DFT results

crystal & case & functional & remark & ⁷¹Ga quadrupolar coupling constant C_Q [MHz] \\
\hline
amorphous 1:4:1 indium-gallium-zinc oxide & Ga atom (bonded to 4 O at 1.81 to 1.91 Å), undefected host, quenched structure no. 4 & HSE06 on r²SCAN geometries & such values missed their lab check; a learned potential made the glass & -25.6 \\